K4Mn7As6 (P-4m2, tetragonal) by DFT-r2SCAN → largest atomic moment 4.28 μB, magnetisation 0.15 T, lead of parallel spins over the best other order -383 meV per magnetic atom
ZnCr2O2Cl4 (Cm, monoclinic) by r2SCAN+rVV10 (remark: the magnetic order is undecided) → largest atomic moment 2.43 μB, magnetisation 0.41 T, lead of parallel spins over the best other order 0.0 meV per magnetic atom